DFT results

PtZn2Al6 in Immm / r2SCAN / interband part of Im ε(ω) at a photon energy of 3 eV 28 / interband part of Im ε(ω) at a photon energy of 5 eV 5.2
Ti3Mn in Cmcm / r2SCAN / interband part of Im ε(ω) at a photon energy of 0.5 eV 61 / interband part of Im ε(ω) at a photon energy of 0.75 eV 46 / interband part of Im ε(ω) at a photon energy of 1 eV 36 / interband part of Im ε(ω) at a photon energy of 1.25 eV 26 / interband part of Im ε(ω) at a photon energy of 1.5 eV 21 / interband part of Im ε(ω) at a photon energy of 2 eV 16
zirconium gallium silicide (Zr5GaSi3) in P6_3/mcm / r2SCAN / interband part of Im ε(ω) at a photon energy of 3 eV 14 / interband part of Im ε(ω) at a photon energy of 5 eV 12
Sc2AsSe in P6_3/mmc / r2SCAN / interband part of Im ε(ω) at a photon energy of 0.5 eV 4.3 / interband part of Im ε(ω) at a photon energy of 0.75 eV 5.0 / interband part of Im ε(ω) at a photon energy of 1 eV 9.8 / interband part of Im ε(ω) at a photon energy of 1.25 eV 12 / interband part of Im ε(ω) at a photon energy of 1.5 eV 8.1 / interband part of Im ε(ω) at a photon energy of 2 eV 7.0
lanthanum platinum iodide (La4Pt2I3) in P-3m1 / r2SCAN+rVV10 / interband part of Im ε(ω) at a photon energy of 3 eV 3.9 / interband part of Im ε(ω) at a photon energy of 5 eV 6.4
CaPdBi2 intermetallic in Cmcm / r2SCAN+rVV10 / interband part of Im ε(ω) at a photon energy of 0.5 eV 49 / interband part of Im ε(ω) at a photon energy of 0.75 eV 35 / interband part of Im ε(ω) at a photon energy of 1 eV 32 / interband part of Im ε(ω) at a photon energy of 1.25 eV 24 / interband part of Im ε(ω) at a photon energy of 1.5 eV 20 / interband part of Im ε(ω) at a photon energy of 2 eV 14
Pt2In2Ga intermetallic in Immm / r2SCAN / interband part of Im ε(ω) at a photon energy of 0.5 eV 40 / interband part of Im ε(ω) at a photon energy of 0.75 eV 20 / interband part of Im ε(ω) at a photon energy of 1 eV 12 / interband part of Im ε(ω) at a photon energy of 1.25 eV 13 / interband part of Im ε(ω) at a photon energy of 1.5 eV 14 / interband part of Im ε(ω) at a photon energy of 2 eV 13
Fe4Pt5Zn in P4/mmm / r2SCAN / interband part of Im ε(ω) at a photon energy of 0.5 eV 17 / interband part of Im ε(ω) at a photon energy of 0.75 eV 16 / interband part of Im ε(ω) at a photon energy of 1 eV 20 / interband part of Im ε(ω) at a photon energy of 1.25 eV 20 / interband part of Im ε(ω) at a photon energy of 1.5 eV 22 / interband part of Im ε(ω) at a photon energy of 2 eV 26
La2PdAgZn4 intermetallic in Amm2 / r2SCAN / interband part of Im ε(ω) at a photon energy of 0.5 eV 73 / interband part of Im ε(ω) at a photon energy of 0.75 eV 52 / interband part of Im ε(ω) at a photon energy of 1 eV 41 / interband part of Im ε(ω) at a photon energy of 1.25 eV 27 / interband part of Im ε(ω) at a photon energy of 1.5 eV 22 / interband part of Im ε(ω) at a photon energy of 2 eV 21
MoPd2Pt intermetallic in I4/mmm / r2SCAN / interband part of Im ε(ω) at a photon energy of 0.5 eV 52 / interband part of Im ε(ω) at a photon energy of 0.75 eV 56 / interband part of Im ε(ω) at a photon energy of 1 eV 42 / interband part of Im ε(ω) at a photon energy of 1.25 eV 48 / interband part of Im ε(ω) at a photon energy of 1.5 eV 44 / interband part of Im ε(ω) at a photon energy of 2 eV 46
Sc5Pt4Sn in P4/mmm / r2SCAN / interband part of Im ε(ω) at a photon energy of 0.5 eV 63 / interband part of Im ε(ω) at a photon energy of 0.75 eV 50 / interband part of Im ε(ω) at a photon energy of 1 eV 30 / interband part of Im ε(ω) at a photon energy of 1.25 eV 20 / interband part of Im ε(ω) at a photon energy of 1.5 eV 16 / interband part of Im ε(ω) at a photon energy of 2 eV 10
FeAuAl2 intermetallic in P4/mmm / r2SCAN / interband part of Im ε(ω) at a photon energy of 3 eV 19 / interband part of Im ε(ω) at a photon energy of 5 eV 8.7
ytterbium nickel germanide (YbNiGe) in Pnma / r2SCAN / interband part of Im ε(ω) at a photon energy of 0.5 eV 69 / interband part of Im ε(ω) at a photon energy of 0.75 eV 47 / interband part of Im ε(ω) at a photon energy of 1 eV 29 / interband part of Im ε(ω) at a photon energy of 1.25 eV 19 / interband part of Im ε(ω) at a photon energy of 1.5 eV 15 / interband part of Im ε(ω) at a photon energy of 2 eV 16
Ca2Mg4Zn3 intermetallic in C2/m / r2SCAN / interband part of Im ε(ω) at a photon energy of 3 eV 5.7 / interband part of Im ε(ω) at a photon energy of 5 eV 2.8
strontium calcium zinc silicide (SrCaZnSi3) in Fmmm / r2SCAN / interband part of Im ε(ω) at a photon energy of 0.5 eV 11 / interband part of Im ε(ω) at a photon energy of 0.75 eV 14 / interband part of Im ε(ω) at a photon energy of 1 eV 20 / interband part of Im ε(ω) at a photon energy of 1.25 eV 16 / interband part of Im ε(ω) at a photon energy of 1.5 eV 9.4 / interband part of Im ε(ω) at a photon energy of 2 eV 4.9
Tl4OTe in P2_1/m / r2SCAN+rVV10 / interband part of Im ε(ω) at a photon energy of 0.5 eV 1.3 / interband part of Im ε(ω) at a photon energy of 0.75 eV 1.0 / interband part of Im ε(ω) at a photon energy of 1 eV 1.2 / interband part of Im ε(ω) at a photon energy of 1.25 eV 1.9 / interband part of Im ε(ω) at a photon energy of 1.5 eV 7.1 / interband part of Im ε(ω) at a photon energy of 2 eV 9.3